DFT results

Q: What does G0W0@r²SCAN (with r²SCAN's spin-orbit coupling added) give for Tl2MgSe2 (R-3m)?
A: The computed minimum direct band gap (G0W0+SOC) is 1.86 eV and the computed G₀W₀+SOC gap difference E_g(direct) − E_g(fundamental) is 0.92 eV.

Q: What does G0W0@r²SCAN (with r²SCAN's spin-orbit coupling added) give for tetragonal TlInTe2 (I4/mcm)?
A: The computed minimum direct band gap (G0W0+SOC) is 1.20 eV and the computed G₀W₀+SOC gap difference E_g(direct) − E_g(fundamental) is 0.11 eV.

Q: What does G0W0@r²SCAN (with r²SCAN's spin-orbit coupling added) give for K2HgO2 (I4/mmm)?
A: The computed minimum direct band gap (G0W0+SOC) is 4.55 eV and the computed G₀W₀+SOC gap difference E_g(direct) − E_g(fundamental) is 0.31 eV.

Task: estimate the G0W0@r²SCAN (with r²SCAN's spin-orbit coupling added) result for monoclinic WO3 (P21/c).
Answer: computed minimum direct band gap (G0W0+SOC) 3.05 eV and computed G₀W₀+SOC gap difference E_g(direct) − E_g(fundamental) 0.00 eV

Q: What does G0W0@r²SCAN (with r²SCAN's spin-orbit coupling added) give for Ga4SnSb2Te (I-4)?
A: The computed minimum direct band gap (G0W0+SOC) is 0.44 eV and the computed G₀W₀+SOC gap difference E_g(direct) − E_g(fundamental) is 0.00 eV.

Task: estimate the G0W0@r²SCAN (with r²SCAN's spin-orbit coupling added) result for Cs2AgTaS4 (Fddd).
Answer: computed minimum direct band gap (G0W0+SOC) 4.39 eV and computed G₀W₀+SOC gap difference E_g(direct) − E_g(fundamental) 0.21 eV

Q: What does G0W0@r²SCAN (with r²SCAN's spin-orbit coupling added) give for Li2SrTa2O7 (I4/mmm)?
A: The computed minimum direct band gap (G0W0+SOC) is 4.72 eV and the computed G₀W₀+SOC gap difference E_g(direct) − E_g(fundamental) is 0.48 eV.

Task: estimate the G0W0@r²SCAN (with r²SCAN's spin-orbit coupling added) result for defect chalcopyrite CdGa2Se4 (I-4).
Answer: computed minimum direct band gap (G0W0+SOC) 2.63 eV and computed G₀W₀+SOC gap difference E_g(direct) − E_g(fundamental) 0.00 eV

Task: estimate the G0W0@r²SCAN (with r²SCAN's spin-orbit coupling added) result for Sr2SBr2 (P-3m1).
Answer: computed minimum direct band gap (G0W0+SOC) 6.19 eV and computed G₀W₀+SOC gap difference E_g(direct) − E_g(fundamental) 0.39 eV

Q: What does G0W0@r²SCAN (with r²SCAN's spin-orbit coupling added) give for 4H-ZnS?
A: The computed minimum direct band gap (G0W0+SOC) is 3.70 eV and the computed G₀W₀+SOC gap difference E_g(direct) − E_g(fundamental) is 0.00 eV.

Task: estimate the G0W0@r²SCAN result for Ca4SiN4 (P2_1/c).
Answer: computed minimum direct band gap (G0W0+SOC) 2.76 eV and computed G₀W₀+SOC gap difference E_g(direct) − E_g(fundamental) 0.00 eV

Q: What does G0W0@r²SCAN (with r²SCAN's spin-orbit coupling added) give for WTe4O5F20 (P-1)?
A: The computed minimum direct band gap (G0W0+SOC) is 6.86 eV and the computed G₀W₀+SOC gap difference E_g(direct) − E_g(fundamental) is 0.01 eV.

Task: estimate the G0W0@r²SCAN result for rock-salt MgS (Fm-3m).
Answer: computed minimum direct band gap (G0W0+SOC) 5.65 eV and computed G₀W₀+SOC gap difference E_g(direct) − E_g(fundamental) 0.89 eV

Q: What does G0W0@r²SCAN (with r²SCAN's spin-orbit coupling added) give for HgCd2Te2Se (Cmc2_1)?
A: The computed minimum direct band gap (G0W0+SOC) is 0.85 eV and the computed G₀W₀+SOC gap difference E_g(direct) − E_g(fundamental) is 0.00 eV.

Task: estimate the G0W0@r²SCAN (with r²SCAN's spin-orbit coupling added) result for Rb3InAs2 (Ibam).
Answer: computed minimum direct band gap (G0W0+SOC) 1.32 eV and computed G₀W₀+SOC gap difference E_g(direct) − E_g(fundamental) 0.00 eV

Task: estimate the G0W0@r²SCAN (with r²SCAN's spin-orbit coupling added) result for GaAl3N4 (Pm).
Answer: computed minimum direct band gap (G0W0+SOC) 5.52 eV and computed G₀W₀+SOC gap difference E_g(direct) − E_g(fundamental) 0.00 eV

Task: estimate the G0W0@r²SCAN (with r²SCAN's spin-orbit coupling added) result for LaSe2 (P2_1/c).
Answer: computed minimum direct band gap (G0W0+SOC) 1.47 eV and computed G₀W₀+SOC gap difference E_g(direct) − E_g(fundamental) 0.64 eV

Q: What does G0W0@r²SCAN give for Ca3Al2O6 (I4/mmm)?
A: The computed minimum direct band gap (G0W0+SOC) is 5.51 eV and the computed G₀W₀+SOC gap difference E_g(direct) − E_g(fundamental) is 0.24 eV.

Q: What does G0W0@r²SCAN (with r²SCAN's spin-orbit coupling added) give for Sr2TaN3 (C2/c)?
A: The computed minimum direct band gap (G0W0+SOC) is 3.83 eV and the computed G₀W₀+SOC gap difference E_g(direct) − E_g(fundamental) is 0.04 eV.

Q: What does G0W0@r²SCAN (with r²SCAN's spin-orbit coupling added) give for chalcopyrite AgAlSe2?
A: The computed minimum direct band gap (G0W0+SOC) is 2.57 eV and the computed G₀W₀+SOC gap difference E_g(direct) − E_g(fundamental) is 0.00 eV.

Q: What does G0W0@r²SCAN (with r²SCAN's spin-orbit coupling added) give for InNb3O9 (P2_1)?
A: The computed minimum direct band gap (G0W0+SOC) is 4.55 eV and the computed G₀W₀+SOC gap difference E_g(direct) − E_g(fundamental) is 0.15 eV.

Q: What does G0W0@r²SCAN (with r²SCAN's spin-orbit coupling added) give for Ga2AlN3 (Imm2)?
A: The computed minimum direct band gap (G0W0+SOC) is 4.23 eV and the computed G₀W₀+SOC gap difference E_g(direct) − E_g(fundamental) is 0.00 eV.

Q: What does G0W0@r²SCAN (with r²SCAN's spin-orbit coupling added) give for Zn4TeSe3 (I-42m)?
A: The computed minimum direct band gap (G0W0+SOC) is 2.38 eV and the computed G₀W₀+SOC gap difference E_g(direct) − E_g(fundamental) is 0.00 eV.

Task: estimate the G0W0@r²SCAN (with r²SCAN's spin-orbit coupling added) result for Ga2TeSe2 (I4_1md).
Answer: computed minimum direct band gap (G0W0+SOC) 2.92 eV and computed G₀W₀+SOC gap difference E_g(direct) − E_g(fundamental) 0.10 eV